Simulation summary

Pt substituting for Al in sapphire (alumina) (charge state -3, off-center Pt, free-carrier scattering neglected, defect concentration 1×10²⁰ cm⁻³, directionally averaged) was studied in PBEsol (partly with r²SCAN force constants) + T-matrix and Boltzmann transport (remark: the same calculation in r2SCAN missed its lab check on dopants that give free carriers; the defect's scattering is probably a little low; may not be converged in the phonon mesh), where its κL (300 K, defect IFC perturbation only) equals 22.0 W/(m·K).
Within r²SCAN + T-matrix and Boltzmann transport, Ta on Ga's site in zinc-blende GaAs [F-43m] (charge +2, no free-carrier scattering, 1e20 defects/cm³) (remark: this method missed its lab check on dopants that give free carriers; the defect's scattering is probably a little low) is found to have a κL (300 K, defect IFC perturbation only) of 25.6 W/(m·K).
Fe at an interstitial site in β-silicon nitride (orientation-averaged, defect charge +2, spin moment 4 μB, concentration 1·10²⁰ cm⁻³, neglecting scattering by free electrons and holes) was studied in r²SCAN + T-matrix and Boltzmann transport (remark: this method missed its lab check on dopants that give free carriers; the defect's scattering is probably a little low; leaves out scattering by the defect's spin or reorientation; this method makes the pure crystal's conductivity far too high; rough, as an atom is too loosely held to be harmonic), where its LTC at room temperature with the defect modelled as massless and altering only the interatomic force constants equals 142 W/(m·K).
Cu substituting for B in zinc-blende boron phosphide [F-43m] (q = -2, no scattering by free electrons or holes) was studied in HSE06 (partly with r²SCAN force constants) + T-matrix and Boltzmann transport (remark: the same calculation in r2SCAN missed its lab check on dopants that give free carriers; from a small supercell, whose images affect the defect strongly), where its lattice heat conductivity for 1 × 10¹⁷ defects per cubic centimetre at room temperature equals 530 W/(m·K), its lattice component of the thermal conductivity at room temperature with 1 × 10¹⁸ defects per cm³ equals 492 W/(m·K), its kL (300 K, defect conc. 1e19 cm⁻³) equals 361 W/(m·K), its κ_latt(300 K) at a defect concentration of 1×10²⁰ cm⁻³ equals 169 W/(m·K) and its 300 K lattice thermal conductivity at a defect density of 1E21 cm-3 equals 57.8 W/(m·K).
Sc substituting for In in bixbyite indium oxide (indium site of C2 point symmetry, charge q = +2, scattering from mobile carriers omitted) was studied in r²SCAN + T-matrix and Boltzmann transport (remark: this method missed its lab check on dopants that give free carriers; the defect's scattering is probably a little low), where its lattice heat conductivity for 1 × 10¹⁷ defects per cubic centimetre at room temperature equals 13.4 W/(m·K), its lattice component of the thermal conductivity at room temperature with 1 × 10¹⁸ defects per cm³ equals 13.4 W/(m·K), its kL (300 K, defect conc. 1e19 cm⁻³) equals 13.2 W/(m·K), its κ_latt(300 K) at a defect concentration of 1×10²⁰ cm⁻³ equals 11.7 W/(m·K) and its 300 K lattice thermal conductivity at a defect density of 1E21 cm-3 equals 7.43 W/(m·K).
Ni at an interstitial site in rutile tin dioxide [P42/mnm] (orientation-averaged, defect charge +2, spin moment 2 μB, concentration 1·10²⁰ cm⁻³, neglecting scattering by free electrons and holes) was studied in PBEsol (partly with r²SCAN force constants) + T-matrix and Boltzmann transport (remark: the same calculation in r2SCAN missed its lab check on dopants that give free carriers; the defect's scattering is probably a little low; leaves out scattering by the defect's spin or reorientation), where its phonon thermal conductivity kph at room temperature for a Casimir length of 20 nm equals 8.68 W/(m·K), its phonon thermal conductivity kph at room temperature for a Casimir length of 100 nm equals 14.7 W/(m·K) and its phonon thermal conductivity kph at room temperature for a Casimir length of 1000 nm equals 21.9 W/(m·K).
P on Zn's site in zinc-blende ZnSe [F-43m] (charge +1, no free-carrier scattering, 1e20 defects/cm³) was studied in r²SCAN + T-matrix and Boltzmann transport (remark: this method missed its lab check on dopants that give free carriers; the defect's scattering is probably a little low), where its phonon thermal conductivity kph at room temperature for a Casimir length of 20 nm equals 3.01 W/(m·K), its phonon thermal conductivity kph at room temperature for a Casimir length of 100 nm equals 4.76 W/(m·K) and its phonon thermal conductivity kph at room temperature for a Casimir length of 1000 nm equals 6.40 W/(m·K).
Within PBEsol (partly with r²SCAN force constants) + T-matrix and Boltzmann transport, La substituting for Al in zinc-blende aluminum phosphide (uncharged) (remark: the same calculation in r2SCAN missed its lab check; from a small supercell, whose images affect the defect strongly) is found to have a lattice heat conductivity for 1 × 10¹⁷ defects per cubic centimetre at room temperature of 82.2 W/(m·K), a lattice component of the thermal conductivity at room temperature with 1 × 10¹⁸ defects per cm³ of 79.4 W/(m·K), a kL (300 K, defect conc. 1e19 cm⁻³) of 64.9 W/(m·K), a κ_latt(300 K) at a defect concentration of 1×10²⁰ cm⁻³ of 31.5 W/(m·K) and a 300 K lattice thermal conductivity at a defect density of 1E21 cm-3 of 8.78 W/(m·K).